| Formula | Symmetry | System | Method | Remark | Result |
|---|---|---|---|---|---|
| Pt2CuIn4 | R-3m | (11-20) surface, 4.3 Å film | DFT-HSE06 | doubtful: it includes the strain energy of another functional's geometry | surface energy 0.89 J/m² |
| 1T-S2Ti | P-3m1, #164 | Rh at the Ti position (RhTi), 1 in 9 | rVV10 | - | substitution energy 3.11 eV |
| CaSnO3 | P21/c | neutral Sn interstitial, 40-atom cell, from the pure elements | DFT-PBEsol | - | formation energy 5.22 eV |
| CMoTi | I41md, #109 | - | DFT-PBEsol | without LO-TO splitting | highest zone-center phonon 713 cm⁻¹ |